Computed values

Calculations on CH3CHCHC(CH3)O on the Si-terminated (111) surface of CoSi2 with rev-vdW-DF2 yield a closest C(ads)–Si(surf) contact of 1.92 Å, a closest C(ads)–Co(surf) contact of 2.23 Å, a closest O(ads)–Si(surf) contact of 1.72 Å, a d_max(C-C) within the adsorbate of 1.52 Å and a d_C–O of the adsorbed species of 1.39 Å.